Relaxed structures from a DFT study of interstitial O near the interface of amorphous HfO2 on amorphous InGaZnO4

They can include metastable forms and reference structures, such as a clean host or a free molecule. Learned potentials proposed many of the starting structures, and made any amorphous part.

A periodic cell (Ga20Hf40In20O161Zn20, charge -2), relaxed in r2SCAN:
261
Lattice="11 0 0 0 11 0 0 0 26.3517" pbc="T T T"
O 7.947 1.086 0.039
O 6.111 8.391 0.097
In 1.771 9.291 0.268
O 5.258 0.055 0.45
O 4.396 5.702 0.459
Ga 0.843 4.33 0.705
O 3.497 8.261 0.688
O 10.366 5.568 0.853
Zn 5.322 1.994 1.008
In 9.629 2.086 0.966
O 0.244 7.94 1.131
O 7.664 9.801 1.523
Zn 7.019 7.439 1.559
O 7.215 5.38 1.683
In 4.931 9.559 1.837
In 1.922 1.034 1.917
O 1.864 5.371 1.938
In 9.731 9.55 1.902
O 0.792 10.273 1.861
O 0.749 2.814 1.951
Zn 7.351 0.593 2.141
O 3.704 2.14 2.152
Ga 9.021 5.477 2.236
In 3.683 6.599 2.262
O 8.821 7.438 2.269
O 6.685 2.384 2.371
Ga 0.699 6.763 2.487
O 9.256 3.623 2.642
O 9.347 0.768 2.661
Zn 3.003 3.778 2.799
O 5.436 7.728 2.757
O 3.273 10.465 2.777
Zn 6.293 4.159 2.986
O 2.023 7.836 3.118
O 4.565 4.838 3.415
O 5.894 10.834 3.419
O 10.495 5.901 3.612
Ga 1.717 9.639 3.571
Zn 4.301 0.958 3.707
In 0.136 3.812 3.811
Zn 8.264 2.429 3.979
O 10.369 9.244 3.951
O 1.276 0.628 4.075
O 2.049 3.982 4.472
O 7.71 5.907 4.471
In 9.156 7.549 4.514
In 10.268 0.311 4.668
In 5.855 7.162 4.738
O 3.741 6.82 4.821
O 7.344 8.616 4.936
Ga 6.869 10.342 4.879
O 6.781 3.233 5.03
O 10.141 2.582 5.135
O 8.218 0.624 5.226
O 3.843 1.768 5.377
O 2.274 9.51 5.361
In 3.693 4.792 5.464
Ga 7.301 4.769 5.896
Ga 3.057 7.997 6.033
In 2.117 0.641 6.09
Zn 5.519 2.074 6.163
O 5.69 5.613 6.264
O 6.013 0.011 6.362
O 9.877 7.439 6.462
O 0.09 10.705 6.538
O 4.809 8.417 6.677
Zn 0.347 8.731 6.753
Ga 10.644 2.976 6.92
Ga 7.913 0.882 7.129
O 0.097 4.738 7.119
O 1.799 7.381 7.175
O 1.173 2.049 7.399
O 3.295 4.7 7.445
O 8.329 4.759 7.381
Ga 9.735 5.952 7.511
Ga 4.943 10.05 7.515
Zn 5.662 6.935 7.709
O 3.236 10.714 7.713
O 9.334 1.987 7.766
O 6.605 2.079 7.771
O 8.604 10.386 7.93
Zn 1.666 5.598 7.97
In 10.498 0.266 8.614
O 7.26 7.33 8.687
O 0.614 9.281 8.713
Zn 2.171 2.264 9.044
Ga 4.217 4.604 9.108
O 5.79 10.372 9.114
O 3.98 2.764 9.19
In 7.609 3.317 9.167
O 10.446 6.438 9.197
O 4.523 6.574 9.213
Ga 2.312 9.995 9.17
In 7.696 9.234 9.332
Zn 5.263 1.346 9.369
O 6.067 4.62 9.648
O 1.44 0.482 9.769
O 9.43 3.894 9.905
Ga 0.025 8.057 9.931
O 2.481 5.374 10.025
O 3.558 8.938 9.993
O 9.484 0.833 10.363
In 6.386 6.552 10.484
Ga 3.222 7.109 10.492
O 9.423 8.683 10.504
O 6.593 1.988 10.666
O 1.313 2.877 10.712
Ga 9.75 5.508 10.671
O 4.128 0.567 10.961
O 1.458 7.739 11.023
Ga 4.899 9.84 11.002
O 6.59 8.828 11.137
In 10.346 2.524 11.27
O 8.205 6.056 11.536
Zn 1.984 0.814 11.636
Ga 1.841 4.399 11.58
In 7.94 0.847 11.863
O 0.105 5.225 11.88
O 4.695 6.72 11.887
O 3.651 3.959 12.017
In 4.824 2.174 12.199
In 8.676 8.279 12.405
O 8.707 2.665 12.516
O 1.456 10.052 12.671
O 0.294 1.426 12.813
Zn 7.929 4.367 12.839
O 4.397 9.444 12.756
Ga 1.318 8.238 12.891
O 8.891 10.297 12.917
Ga 4.517 5.239 12.969
O 6.262 0.97 13.227
O 2.983 1.477 13.332
O 6.035 4.163 13.336
O 10.565 7.57 13.28
Zn 10.687 10.665 13.345
O 2.218 6.641 13.393
Zn 5.623 8.256 13.489
O 1.336 4.005 13.613
O 7.355 7.634 13.803
Zn 3.196 10.489 13.778
Hf 0.194 5.722 14.008
O 9.312 4.931 14.106
Hf 1.312 2.202 14.35
O 4.277 5.451 14.808
O 1.678 8.571 14.904
Hf 6.713 1.182 15.112
O 0.384 0.133 15.331
Zn 8.33 7.046 15.311
Hf 3.022 7.088 15.303
O 4.797 8.14 15.342
O 4.991 2.31 15.545
O 10.468 2.691 15.489
O 7.542 3.028 15.53
Hf 5.786 4.228 15.536
O 8.37 0.246 15.605
O 3.04 10.665 15.675
O 1.547 5.725 15.802
O 10.033 6.196 16.015
O 5.607 10.797 16.044
Hf 9.149 4.247 16.081
O 7.163 5.626 16.073
O 2.325 2.329 16.158
Hf 9.89 0.996 16.443
Hf 1.387 9.771 16.567
O 7.75 8.389 16.683
Hf 4.006 1.028 16.816
Hf 5.863 8.946 16.824
O 2.525 7.895 17.238
O 10.863 8.316 17.208
Hf 0.596 6.465 17.436
O 5.386 4.29 17.512
O 10.937 4.272 17.453
Hf 1.782 3.405 17.748
O 10.504 10.637 17.861
O 8.38 4.529 17.971
O 5.246 7.335 17.967
O 5.68 1.383 18.137
O 9.319 2.015 18.147
O 2.476 10.748 18.077
Hf 6.751 5.902 18.226
Hf 9.116 8.811 18.182
O 3.386 2.342 18.489
O 2.144 5.249 18.604
O 5.117 9.81 18.614
O 7.994 10.443 18.641
O 0.886 2.179 18.975
O 8.136 7.19 19.064
Hf 3.607 8.42 19.062
Hf 5.204 3.153 19.229
Hf 9.884 3.817 19.213
O 10.605 6.041 19.263
Hf 9.644 0.559 19.585
O 1.643 7.815 19.706
Hf 6.297 0.23 19.791
Hf 2.499 0.847 19.833
O 5.887 5.165 19.854
O 9.976 8.767 20.042
O 6.852 2.421 20.184
Hf 1.397 5.823 20.43
O 4.522 1.231 20.49
O 8.642 4.8 20.484
O 2.956 9.9 20.544
O 0.474 0.135 20.586
O 9.636 2.303 20.7
O 4.271 7.51 20.674
O 0.411 4.126 20.817
O 4.121 3.789 20.859
Hf 9.266 6.714 20.853
O 8.157 0.179 20.967
Hf 0.753 9.112 21.088
O 2.225 2.007 21.532
O 5.992 9.897 21.473
Hf 7.611 3.521 21.693
Hf 4.707 5.642 21.659
O 0.168 7.011 21.761
O 7.898 7.804 21.829
Hf 0.319 2.338 21.899
O 2.567 5.925 22.039
Hf 4.191 9.193 22.291
Hf 4.139 2.311 22.377
O 6.557 5.155 22.35
Hf 7.934 9.756 22.389
O 2.104 8.682 22.606
O 10.106 9.507 22.597
O 8.993 5.637 22.834
O 4.013 0.179 22.868
O 6.213 2.423 22.871
O 5.109 7.378 23.1
O 8.837 2.848 23.181
O 4.18 4.273 23.268
O 0.558 0.845 23.45
Hf 1.553 6.959 23.492
O 0.467 3.441 23.552
Hf 7.282 6.709 23.567
O 8.552 0.11 24.008
O 7.294 8.766 24.11
O 3.289 2.09 24.339
Hf 9.704 4.443 24.327
Hf 10.425 10.403 24.398
Hf 7.399 1.971 24.524
O 3.999 9.241 24.515
O 6.152 0.32 24.557
O 0.119 6.021 24.619
O 2.968 6.342 24.733
Hf 4.156 0.218 24.899
O 5.921 5.856 24.91
O 0.651 8.62 24.902
Hf 1.213 2.042 25.004
Hf 4.001 4.339 25.233
O 8.52 6.377 25.236
Hf 4.616 7.404 25.349
O 8.175 3.667 25.448
O 5.56 3.078 25.77
Hf 7.298 10.039 25.797
O 10.857 0.757 25.945
O 10.703 3.295 25.915
Hf 10.171 7.275 25.887
O 9.33 9.253 25.913
O 2.237 3.684 26.006
O 2.418 0.352 26.117
Zn 6.806 4.765 26.267

A periodic cell (Ga20Hf40In20O161Zn20, charge -1, net moment 1 μB), relaxed in r2SCAN:
261
Lattice="11 0 0 0 11 0 0 0 26.3517" pbc="T T T"
O 7.971 1.065 0.065
O 6.125 8.379 0.107
In 1.802 9.287 0.238
O 5.288 0.047 0.463
O 4.435 5.693 0.456
Ga 0.89 4.322 0.706
O 3.508 8.239 0.696
O 10.406 5.559 0.842
In 9.663 2.081 0.95
Zn 5.34 1.992 1.011
O 0.278 7.926 1.13
O 7.707 9.761 1.528
Zn 7.06 7.463 1.577
O 7.252 5.385 1.703
In 4.93 9.529 1.824
In 1.955 1.006 1.903
In 9.771 9.529 1.881
O 0.824 10.256 1.852
O 0.796 2.801 1.96
O 1.899 5.347 1.959
Zn 7.37 0.571 2.087
O 3.727 2.111 2.155
Ga 9.069 5.471 2.218
In 3.729 6.558 2.268
O 8.857 7.421 2.301
O 6.708 2.359 2.397
Ga 0.739 6.75 2.485
O 9.295 3.618 2.638
O 9.366 0.771 2.661
Zn 3.011 3.739 2.821
O 5.467 7.71 2.781
O 3.289 10.421 2.819
Zn 6.334 4.149 2.962
O 2.062 7.804 3.15
O 4.602 4.762 3.422
O 5.926 10.81 3.373
O 10.534 5.888 3.616
Ga 1.707 9.603 3.579
Zn 4.33 0.923 3.688
In 0.167 3.8 3.802
Zn 8.276 2.409 3.926
O 10.425 9.235 3.937
O 1.311 0.587 4.09
O 2.069 3.966 4.51
In 9.218 7.543 4.525
In 10.29 0.302 4.636
O 7.772 5.914 4.572
O 3.802 6.718 4.802
In 5.912 7.134 4.754
Ga 6.922 10.327 4.811
O 6.854 3.245 5.044
O 7.398 8.607 4.962
O 10.188 2.566 5.148
O 8.253 0.616 5.22
O 3.852 1.753 5.345
O 2.183 9.399 5.421
In 3.768 4.694 5.478
Ga 7.342 4.758 5.962
Ga 3.068 7.89 5.972
In 2.134 0.622 6.09
Zn 5.548 2.079 6.065
O 6.024 0.022 6.261
O 5.723 5.59 6.327
O 9.967 7.445 6.482
O 0.096 10.718 6.522
O 4.811 8.377 6.623
Zn 0.514 8.698 6.756
Ga 10.701 2.914 6.908
Ga 7.86 0.856 7.096
O 1.896 7.176 7.146
O 0.123 4.666 7.226
O 1.25 2.062 7.415
Ga 4.929 10.05 7.386
O 3.405 4.343 7.476
O 8.358 4.8 7.497
Ga 9.836 5.961 7.517
O 6.582 2.117 7.706
Zn 5.59 6.949 7.741
O 3.253 10.739 7.705
O 9.322 2.015 7.812
Zn 1.808 5.412 7.92
O 8.589 10.411 7.956
In 10.513 0.156 8.531
O 0.796 9.225 8.691
O 7.102 7.298 8.872
O 5.835 10.31 8.922
Zn 2.168 2.219 9.095
In 7.863 3.222 9.051
Ga 4.255 4.413 9.177
O 4.571 6.271 9.213
O 10.388 6.435 9.25
In 7.648 9.205 9.317
Ga 2.532 10.106 9.338
Zn 5.398 1.234 9.362
O 4.008 2.64 9.594
O 1.332 0.472 9.66
Ga 0.052 8.099 9.911
O 3.693 8.761 9.927
O 6.153 4.269 10.044
O 2.419 5.238 9.963
O 7.016 1.723 10.358
Ga 3.204 7.004 10.421
O 3.88 0.27 10.549
O 9.817 0.772 10.455
O 9.446 8.794 10.464
O 9.178 3.804 10.56
In 6.378 6.284 10.567
Ga 9.714 5.544 10.716
O 1.595 2.586 10.998
O 1.479 7.667 11.004
Ga 4.871 9.808 11.066
O 6.743 9.579 11.254
Zn 0.581 0.817 11.384
Ga 1.726 4.343 11.53
O 8.256 6.328 11.524
In 8.072 0.413 11.591
O 4.633 6.746 11.781
In 3.62 1.902 11.895
Zn 6.47 3.042 11.858
O 0.08 5.139 11.901
O 3.435 4.04 12.242
In 8.747 8.285 12.435
O 0.858 10.06 12.383
In 9.691 3.236 12.589
O 5.503 1.519 12.788
Ga 1.239 8.313 12.822
O 4.254 9.514 12.8
O 7.979 2.094 12.934
O 10.811 1.552 12.983
Ga 4.423 5.349 12.979
O 8.783 10.216 13.094
O 6.139 4.556 13.196
O 10.561 7.534 13.274
O 2.145 6.714 13.437
O 2.539 1.178 13.521
O 7.19 7.634 13.616
Zn 5.569 8.448 13.568
Zn 7.629 5.814 13.716
Zn 10.51 10.632 13.68
O 1.046 3.905 13.774
O 9.293 4.8 13.925
Hf 0.28 5.77 14.122
Zn 3.119 10.399 14.105
Hf 6.674 1.441 14.56
Hf 1.152 2.119 14.584
O 1.813 8.875 14.742
O 4.321 5.674 14.791
O 4.963 2.466 15.325
Hf 3.015 7.255 15.297
O 0.267 0.217 15.424
O 8.176 0.398 15.426
O 7.434 3.106 15.449
O 4.729 8.373 15.361
O 10.236 2.671 15.538
Hf 5.734 4.351 15.529
O 5.634 0.008 15.754
O 1.652 5.814 15.798
O 7.235 5.645 15.895
O 10.19 6.024 15.891
Hf 9.033 4.356 16.1
O 2.979 10.818 16.051
O 2.327 2.536 16.172
Hf 9.609 1.012 16.485
Hf 4.237 1.246 16.715
Hf 1.254 9.799 16.735
Hf 5.83 9.208 16.815
O 7.533 8.272 16.893
O 10.762 8.265 17.145
O 2.384 7.959 17.182
O 5.34 4.441 17.446
Hf 0.579 6.434 17.406
O 10.945 4.224 17.505
O 10.414 10.622 17.811
Hf 1.792 3.396 17.87
O 5.111 7.552 17.928
O 8.322 4.636 17.957
O 5.801 1.562 18.09
Hf 6.711 6.185 18.072
O 9.243 2.022 18.218
Hf 9.035 8.806 18.161
O 2.176 10.358 18.411
O 3.447 2.307 18.474
O 5.001 10.078 18.524
O 2.141 5.296 18.595
O 7.952 10.495 18.579
O 0.935 2.022 18.967
Hf 3.506 8.576 19.035
O 8.115 7.216 19.144
Hf 5.276 3.304 19.203
Hf 9.817 3.826 19.215
O 10.583 6.085 19.251
Hf 9.676 0.533 19.624
O 5.854 5.375 19.719
O 1.639 7.847 19.738
Hf 6.318 0.353 19.787
Hf 2.547 0.832 19.846
O 9.956 8.875 20.018
O 6.873 2.553 20.213
Hf 1.375 5.855 20.412
O 4.585 1.288 20.488
O 8.642 4.821 20.488
O 0.465 0.175 20.691
O 9.66 2.309 20.717
O 0.455 4.091 20.706
O 4.261 7.646 20.661
O 3.007 9.958 20.668
O 4.178 3.86 20.816
Hf 9.253 6.721 20.849
O 8.159 0.212 20.951
Hf 0.738 9.144 21.112
O 2.282 2.021 21.508
O 6.022 9.938 21.451
Hf 4.715 5.756 21.574
Hf 7.65 3.586 21.771
O 0.145 7.016 21.762
Hf 0.363 2.315 21.868
O 7.928 7.817 21.864
O 2.578 5.953 21.997
O 6.536 5.211 22.285
Hf 4.215 9.226 22.278
Hf 4.183 2.364 22.361
Hf 7.928 9.778 22.389
O 2.096 8.691 22.624
O 10.11 9.514 22.601
O 8.947 5.553 22.842
O 4.067 0.224 22.876
O 6.242 2.465 22.905
O 5.121 7.387 23.09
O 8.848 2.833 23.243
O 4.188 4.306 23.233
O 0.596 0.843 23.451
O 0.48 3.434 23.525
Hf 1.575 6.959 23.474
Hf 7.279 6.712 23.567
O 8.566 0.105 24.018
O 7.284 8.773 24.109
O 3.326 2.128 24.337
Hf 9.728 4.426 24.354
Hf 10.443 10.411 24.393
O 4.013 9.258 24.532
O 6.182 0.322 24.569
Hf 7.408 1.982 24.562
O 0.126 6.021 24.592
O 2.983 6.346 24.73
Hf 4.187 0.238 24.891
O 5.93 5.84 24.895
O 0.664 8.619 24.901
Hf 1.246 2.05 24.988
Hf 4.033 4.332 25.195
O 8.536 6.391 25.235
Hf 4.625 7.405 25.341
O 8.217 3.66 25.522
O 5.597 3.069 25.77
Hf 7.317 10.021 25.792
O 10.884 0.76 25.945
O 10.752 3.29 25.916
Hf 10.2 7.272 25.872
O 9.352 9.246 25.909
O 2.271 3.695 25.996
O 2.447 0.36 26.116
Zn 6.822 4.786 26.276

A periodic cell (Ga20Hf40In20O161Zn20, charge -1, net moment 1 μB), relaxed in r2SCAN:
261
Lattice="11 0 0 0 11 0 0 0 26.3517" pbc="T T T"
O 7.932 1.074 0.042
O 6.104 8.389 0.091
In 1.766 9.291 0.258
O 5.243 0.056 0.454
O 4.395 5.699 0.458
Ga 0.851 4.324 0.71
O 3.492 8.261 0.685
O 10.375 5.571 0.87
Zn 5.312 1.994 1.01
In 9.613 2.101 0.955
O 0.251 7.943 1.12
O 7.658 9.794 1.524
Zn 7.027 7.458 1.56
O 7.217 5.393 1.679
In 4.914 9.561 1.839
In 1.923 1.03 1.929
O 1.87 5.36 1.945
In 9.733 9.565 1.884
O 0.793 10.276 1.855
O 0.752 2.813 1.96
Zn 7.341 0.593 2.122
O 3.706 2.132 2.168
Ga 9.019 5.483 2.251
In 3.679 6.604 2.255
O 8.835 7.449 2.259
O 6.688 2.394 2.368
Ga 0.695 6.754 2.47
O 9.341 0.774 2.645
O 9.256 3.628 2.654
Zn 3.001 3.772 2.813
O 5.435 7.734 2.752
O 3.262 10.443 2.813
Zn 6.273 4.172 2.95
O 2.018 7.823 3.116
O 4.559 4.852 3.417
O 5.893 10.844 3.415
O 10.498 5.907 3.617
Ga 1.681 9.618 3.579
Zn 4.285 0.942 3.721
In 0.144 3.821 3.812
O 10.396 9.268 3.934
Zn 8.239 2.44 3.957
O 1.287 0.631 4.081
O 7.724 5.939 4.443
O 2.058 3.979 4.494
In 9.179 7.576 4.496
In 10.268 0.345 4.641
In 5.867 7.194 4.728
O 3.752 6.847 4.838
O 7.368 8.64 4.936
Ga 6.889 10.365 4.861
O 6.779 3.251 5.036
O 8.226 0.658 5.215
O 10.175 2.595 5.157
O 3.829 1.741 5.396
O 2.175 9.461 5.401
In 3.7 4.823 5.463
Ga 7.316 4.804 5.856
In 2.1 0.646 6.102
Ga 3.079 8.006 6.067
Zn 5.506 2.098 6.15
O 5.712 5.644 6.258
O 6.054 0.037 6.358
O 9.947 7.476 6.429
O 0.078 10.752 6.518
O 4.834 8.457 6.672
Zn 0.42 8.769 6.709
Ga 10.664 2.996 6.934
Ga 7.897 0.897 7.122
O 0.16 4.747 7.126
O 8.39 4.816 7.316
O 1.866 7.392 7.263
O 1.125 1.998 7.518
O 3.331 4.666 7.451
Ga 9.819 5.99 7.47
Ga 4.979 10.091 7.517
Zn 5.677 6.971 7.692
O 3.257 10.714 7.698
O 6.58 2.11 7.764
O 9.293 2.057 7.776
O 8.643 10.443 7.945
Zn 1.724 5.597 8.005
In 10.56 0.322 8.576
O 7.28 7.337 8.672
O 0.653 9.341 8.687
In 7.746 3.411 8.995
Zn 2.251 2.242 9.1
Ga 4.283 4.604 9.093
O 5.85 10.385 9.103
O 4.042 2.779 9.245
O 10.492 6.496 9.168
O 4.55 6.571 9.206
Ga 2.372 9.983 9.168
In 7.734 9.237 9.295
Zn 5.416 1.446 9.436
O 6.143 4.616 9.616
O 1.571 0.474 9.824
O 9.544 3.96 9.833
Ga 0.053 8.12 9.899
O 3.62 8.957 10.023
O 2.528 5.366 10.063
O 9.684 0.769 10.42
O 6.997 1.977 10.488
In 6.406 6.553 10.456
Ga 3.25 7.119 10.491
O 9.443 8.697 10.501
Ga 9.816 5.56 10.638
O 1.357 2.85 10.777
O 4.44 0.651 10.99
O 1.477 7.762 11
Ga 4.979 9.862 11.012
O 6.646 8.839 11.138
In 10.353 2.578 11.199
O 8.245 6.073 11.498
Ga 1.863 4.404 11.607
Zn 1.745 0.809 11.698
In 8.012 0.731 11.807
O 0.121 5.206 11.879
O 4.717 6.724 11.879
O 3.637 3.938 12.124
O 8.538 2.764 12.282
In 8.66 8.24 12.381
In 4.663 2.119 12.456
O 1.361 10.037 12.682
Zn 7.882 4.513 12.823
O 4.416 9.475 12.759
O 0.096 1.47 12.869
Ga 1.279 8.207 12.872
Ga 4.523 5.268 12.986
O 8.851 10.249 12.958
O 6.34 1.042 13.19
O 2.832 1.383 13.318
O 10.538 7.537 13.269
O 6.04 4.203 13.352
O 2.203 6.622 13.384
Zn 10.634 10.64 13.434
Zn 5.614 8.252 13.497
O 1.297 3.98 13.655
O 7.335 7.563 13.774
Zn 3.107 10.382 13.791
Hf 0.179 5.7 14.025
O 9.324 4.82 14.075
Hf 1.205 2.191 14.399
O 4.265 5.455 14.825
O 1.677 8.576 14.881
Hf 6.702 1.159 15.112
O 0.344 0.117 15.347
Hf 3.003 7.085 15.307
Zn 8.299 7.057 15.321
O 4.777 8.139 15.333
O 4.945 2.292 15.459
O 10.417 2.653 15.521
O 7.516 2.994 15.544
Hf 5.767 4.215 15.541
O 8.347 0.212 15.603
O 3.004 10.66 15.674
O 1.521 5.73 15.799
O 10.003 6.169 15.968
O 5.571 10.784 16.021
Hf 9.111 4.235 16.1
O 7.171 5.593 16.063
O 2.292 2.331 16.152
Hf 9.845 0.963 16.487
Hf 1.368 9.754 16.587
O 7.725 8.382 16.679
Hf 3.976 1.026 16.801
Hf 5.837 8.94 16.826
O 2.498 7.9 17.23
O 10.825 8.291 17.186
O 10.91 4.266 17.446
Hf 0.566 6.448 17.439
O 5.363 4.271 17.503
Hf 1.763 3.4 17.758
O 10.501 10.613 17.878
O 8.357 4.511 17.984
O 5.224 7.316 17.952
O 5.654 1.373 18.107
O 2.456 10.753 18.067
O 9.293 1.994 18.172
Hf 6.732 5.89 18.232
Hf 9.094 8.795 18.193
O 3.365 2.334 18.482
O 2.118 5.251 18.595
O 5.1 9.795 18.609
O 7.981 10.435 18.631
O 0.86 2.178 18.977
O 8.115 7.176 19.063
Hf 3.591 8.404 19.07
Hf 5.186 3.137 19.227
Hf 9.874 3.801 19.227
O 10.582 6.033 19.262
Hf 9.633 0.538 19.613
O 1.624 7.809 19.699
Hf 6.281 0.218 19.787
Hf 2.487 0.836 19.835
O 5.877 5.146 19.849
O 9.958 8.765 20.042
O 6.836 2.4 20.173
Hf 1.383 5.821 20.434
O 4.51 1.222 20.476
O 8.633 4.782 20.494
O 2.949 9.889 20.534
O 0.469 0.124 20.589
O 9.626 2.288 20.717
O 4.258 7.489 20.669
O 0.4 4.12 20.812
O 4.111 3.779 20.858
Hf 9.251 6.697 20.866
O 8.136 0.168 20.965
Hf 0.738 9.102 21.093
O 2.217 2.001 21.525
O 5.977 9.889 21.463
Hf 7.59 3.5 21.692
Hf 4.695 5.629 21.667
O 0.156 7.005 21.759
O 7.881 7.797 21.824
Hf 0.316 2.333 21.907
O 2.553 5.915 22.04
O 6.551 5.143 22.347
Hf 4.18 9.185 22.293
Hf 4.128 2.302 22.379
Hf 7.919 9.746 22.392
O 2.095 8.672 22.599
O 10.092 9.505 22.591
O 8.991 5.646 22.837
O 4.004 0.171 22.862
O 6.197 2.408 22.868
O 5.101 7.371 23.096
O 8.808 2.856 23.193
O 4.171 4.264 23.268
O 0.553 0.841 23.449
Hf 1.545 6.952 23.5
O 0.454 3.437 23.554
Hf 7.275 6.7 23.567
O 8.54 0.104 24.007
O 7.289 8.754 24.11
O 3.281 2.08 24.334
Hf 9.694 4.438 24.335
Hf 10.413 10.402 24.396
Hf 7.377 1.969 24.537
O 3.986 9.234 24.511
O 6.141 0.308 24.557
O 0.11 6.015 24.624
O 2.962 6.336 24.734
Hf 4.146 0.212 24.898
O 5.913 5.845 24.905
O 0.64 8.616 24.893
Hf 1.208 2.036 25.01
Hf 4.003 4.334 25.236
O 8.512 6.354 25.243
Hf 4.611 7.4 25.349
O 8.187 3.645 25.482
O 5.564 3.067 25.763
Hf 7.291 10.03 25.795
O 10.841 0.757 25.94
O 10.709 3.299 25.919
Hf 10.162 7.269 25.891
O 9.323 9.248 25.911
O 2.243 3.673 26.009
O 2.41 0.352 26.118
Zn 6.822 4.778 26.261
